{"compound": "ZnNi(CN)4", "space_group": "P42/mcm", "method": "r2SCAN shifted to the HSE06 gap", "ordinary refractive index at 589 nm": 1.62, "refractive index n in the crystallographic c direction at λ = 589 nm": 1.75}
{"compound": "Fe7Rh", "space_group": "Im-3m", "method": "DFT (r2SCAN)", "d ln μ/d ln V of the magnetic moment μ": 0.41, "incompressibility K [GPa]": 197}